First-principles data

When a surface F atom (bonded to Al; 0.1 Å below the adsorbate-free surface's top heavy atom; F-Al 1.68 Å) beside intact adsorbed SiH4 on partially F-terminated AlN(0001) (three F to every four top Al atoms) (adsorption density 1.00 nm⁻²) is calculated with HSE06 ΔSCF on r2SCAN+rVV10 geometries (remark: its lab check passed, but had no case like this; the slab has an unscreened polarization field; the slab's own field lowers the top's lines by roughly 0.55 eV against the substrate's; a bond of the surface opens), the binding energy Eb of the fluorine 1s level with respect to the vacuum level of the surface without adsorbates (calibrated to one measured line) is 690.67 eV.

We ran HSE06 ΔSCF on r2SCAN+rVV10 geometries on an F atom (bonded to Mo; F-Mo 1.83 Å; one of 2 alike) of intact adsorbed MoF6 on hydroxylated β-Ga2O3(010), with 5.8 terminal OH and 5.8 bridging OH per nm² (coverage 0.73 per nm²) (remark: its lab check passed, but had no case like this; at best metastable, as a reacted form is lower; a bond of the surface opens; less sure, as electrons probably drifted into a level that the hole pulls down) and found that its binding energy Eb of the fluorine 1s level with respect to the vacuum level of the surface without adsorbates (calibrated to one measured line) is 690.88 eV.